Calculated properties

Compound; Space group; Case; Theory; Remark; Result
cubic Pd₇Ge; Fm3̄m, no. 225; biaxial ε∥ = -1.2%, (001) plane; GFN1-xTB (tight binding); -; "energy difference ΔE with respect to the unstrained lattice 0.182 meV atom⁻¹; average in-plane stress (σxx + σyy)/2 (tensile > 0) -0.557 GPa"
trigonal Ga₆N₂P₃As; P3m1, no. 156; applied [11̄00]–[0001] shear of +1.5%; r2SCAN; -; "energy difference ΔE with respect to the unstrained lattice 0.643 meV atom⁻¹; stress in shear 0.772 GPa"
rhombohedral MgTi₂C; R3̄m, no. 166; applied [112̄0]–[0001] shear of +3.6%; SevenNet-0 (machine-learned potential); -; "energy difference ΔE with respect to the unstrained lattice 1.460 meV atom⁻¹; stress in shear 0.842 GPa"
orthorhombic TaTiCo₆; Pmm2, no. 25; +2% equibiaxial strain in (001), other strain components zero; PET-OMat-S (machine-learned potential); -; "energy difference ΔE with respect to the unstrained lattice 12.93 meV atom⁻¹; average in-plane stress (σxx + σyy)/2 (tensile > 0) 8.302 GPa"
trigonal In₇GaSe₄S₄; P3m1, no. 156; -0.75% axial strain in the [0001] direction; PET-OMat-S+D3(BJ) (machine-learned potential); -; "energy difference ΔE with respect to the unstrained lattice 0.168 meV atom⁻¹; tension-positive uniaxial stress -0.280 GPa"
zircon-type ScVO₄; -; biaxial ε∥ = +1%, (001) plane; PET-OMAD-S+D3(BJ) (machine-learned potential); -; "energy difference ΔE with respect to the unstrained lattice 1.957 meV atom⁻¹; average in-plane stress (σxx + σyy)/2 (tensile > 0) 2.689 GPa"
rhombohedral Pt₃Cu₄; R3m, no. 160; biaxial ε∥ = +1%, (0001) plane; PET-OMat-S (machine-learned potential); -; "energy difference ΔE with respect to the unstrained lattice 2.751 meV atom⁻¹; average in-plane stress (σxx + σyy)/2 (tensile > 0) 3.138 GPa"
Bi2AlS4I; C2/m; -1% biaxial strain in the (001) plane; PET-MAD-S 1.6 (machine-learned potential); -; "energy difference ΔE with respect to the unstrained lattice 1.346 meV atom⁻¹; average in-plane stress (σxx + σyy)/2 (tensile > 0) -0.830 GPa"
SrZrSe3; Pnma; +0.5% uniaxial strain along [001]; PBEsol; -; "energy difference ΔE with respect to the unstrained lattice 0.115 meV atom⁻¹; tension-positive uniaxial stress 0.311 GPa"
quartz-type GeO₂; -; -3% axial strain in the [0001] direction; AM05; -; "energy difference ΔE with respect to the unstrained lattice 3.703 meV atom⁻¹; tension-positive uniaxial stress -2.903 GPa"
trigonal HfSn₃S₆Se₂; P3m1, no. 156; biaxial ε∥ = -1.5%, (101̄0) plane; r2SCAN+D3(BJ); -; "energy difference ΔE with respect to the unstrained lattice 3.189 meV atom⁻¹; average in-plane stress (σxx + σyy)/2 (tensile > 0) -1.405 GPa"
tetragonal Mo₁₀B₄AsP; I422, no. 97; +1% axial strain in the [100] direction; PET-OMAD-S (machine-learned potential); -; "energy difference ΔE with respect to the unstrained lattice 0.962 meV atom⁻¹; tension-positive uniaxial stress 2.432 GPa"
Rb2AgLaCl6; Fm-3m; +1.5% biaxial strain in the (110) plane, other dimensions held; PBEsol; -; "energy difference ΔE with respect to the unstrained lattice 2.119 meV atom⁻¹; average in-plane stress (σxx + σyy)/2 (tensile > 0) 0.814 GPa"
orthorhombic Fe₂Ni; Immm, no. 71; biaxial ε∥ = +1%, (010) plane; MEAM (force field); doubtful: it relaxed to a cell whose proportions differ from the given one's by over 8%; "energy difference ΔE with respect to the unstrained lattice 1.641 meV atom⁻¹; average in-plane stress (σxx + σyy)/2 (tensile > 0) 2.169 GPa"
Ti2FeCo2; Immm; -1% uniaxial strain along [001]; EAM (force field); -; "energy difference ΔE with respect to the unstrained lattice 0.627 meV atom⁻¹; tension-positive uniaxial stress -1.407 GPa"
monoclinic HfTiS₃Se; Cm, no. 8; applied [001]–[010] shear of +3.6%; PET-MAD-S 1.6+D3(BJ) (machine-learned potential); -; "energy difference ΔE with respect to the unstrained lattice 4.403 meV atom⁻¹; stress in shear 1.871 GPa"
orthorhombic Ba₄Au₂BiP; Pmmm, no. 47; applied [001]–[010] shear of +1.12%; MACE-MPA-0 (machine-learned potential); -; "energy difference ΔE with respect to the unstrained lattice 0.135 meV atom⁻¹; stress in shear 0.117 GPa"
monoclinic Zr₄Ti₄CuAg₃; Cm, no. 8; +3% equibiaxial strain in (010), other strain components zero; PET-OMat-S (machine-learned potential); -; "energy difference ΔE with respect to the unstrained lattice 21.94 meV atom⁻¹; average in-plane stress (σxx + σyy)/2 (tensile > 0) 5.779 GPa"
tetragonal CdHfF₆; P4/mmm, no. 123; -2.25% equibiaxial strain in (001), other strain components zero; SevenNet-0+D3(BJ) (machine-learned potential); -; "energy difference ΔE with respect to the unstrained lattice 14.97 meV atom⁻¹; average in-plane stress (σxx + σyy)/2 (tensile > 0) -5.390 GPa"
Zr3AlO; Cmcm; +1.5% biaxial strain in the (001) plane; SevenNet-l3i5 (machine-learned potential); -; "energy difference ΔE with respect to the unstrained lattice 5.722 meV atom⁻¹; average in-plane stress (σxx + σyy)/2 (tensile > 0) 3.460 GPa"
tetragonal Ag₆GeSO₈; I4₁/amd, no. 141; biaxial ε∥ = +1%, (001) plane; PBEsol; -; "energy difference ΔE with respect to the unstrained lattice 0.578 meV atom⁻¹; average in-plane stress (σxx + σyy)/2 (tensile > 0) 0.837 GPa"
tetragonal Rb₂GeClBr₅; I4mm, no. 107; +2.4% equibiaxial strain in (001), other strain components zero; PET-MAD-S 1.6 (machine-learned potential); -; "energy difference ΔE with respect to the unstrained lattice 2.991 meV atom⁻¹; average in-plane stress (σxx + σyy)/2 (tensile > 0) 0.594 GPa"
tetragonal AgCuCdSiTe₄; I4̄, no. 82; biaxial ε∥ = -0.8%, (001) plane; LDA; -; "energy difference ΔE with respect to the unstrained lattice 0.679 meV atom⁻¹; average in-plane stress (σxx + σyy)/2 (tensile > 0) -0.471 GPa"
XeC2O4F2; C2/m; -4.5% biaxial strain in the (100) plane, other dimensions held; rVV10; -; "energy difference ΔE with respect to the unstrained lattice 7.226 meV atom⁻¹; average in-plane stress (σxx + σyy)/2 (tensile > 0) -1.800 GPa"
Ba3Au2Zn2P4; P-3m1; -2% biaxial strain in the (0001) plane; MACE-MPA-0 (machine-learned potential); -; "energy difference ΔE with respect to the unstrained lattice 7.426 meV atom⁻¹; average in-plane stress (σxx + σyy)/2 (tensile > 0) -2.528 GPa"
BaSrTiRuO6; F-43m; +4.5% uniaxial strain along [111], other dimensions held; PET-OMat-S (machine-learned potential); -; "energy difference ΔE with respect to the unstrained lattice 21.27 meV atom⁻¹; tension-positive uniaxial stress 11.49 GPa"
monoclinic Sn₃GeSi₈; Cm, no. 8; -1.5% axial strain in the [001] direction; PET-OMat-S (machine-learned potential); -; "energy difference ΔE with respect to the unstrained lattice 1.419 meV atom⁻¹; tension-positive uniaxial stress -1.170 GPa"
orthorhombic CaCuO₂; Cmmm, no. 65; biaxial ε∥ = +3%, (010) plane; HISS; -; "energy difference ΔE with respect to the unstrained lattice 19.18 meV atom⁻¹; average in-plane stress (σxx + σyy)/2 (tensile > 0) 8.381 GPa"
orthorhombic Cd₂LaNi; Cmcm, no. 63; +0.75% axial strain in the [010] direction; SevenNet-l3i5 (machine-learned potential); -; "energy difference ΔE with respect to the unstrained lattice 0.178 meV atom⁻¹; tension-positive uniaxial stress 0.339 GPa"
rhombohedral KAgC₂N₂; R3̄m, no. 166; -3% axial strain in the [11̄00] direction; PET-OMAD-S (machine-learned potential); -; "energy difference ΔE with respect to the unstrained lattice 0.714 meV atom⁻¹; tension-positive uniaxial stress -0.275 GPa"
monoclinic Sc₂GeO₅; C2/c, no. 15; +2% [010] uniaxial strain, lateral dimensions fixed; PBEsol; -; "energy difference ΔE with respect to the unstrained lattice 3.745 meV atom⁻¹; tension-positive uniaxial stress 4.704 GPa"
CoPt2Ni8; C2/m; -0.5% biaxial strain in the (010) plane; EAM (force field); -; "energy difference ΔE with respect to the unstrained lattice 0.342 meV atom⁻¹; average in-plane stress (σxx + σyy)/2 (tensile > 0) -0.973 GPa"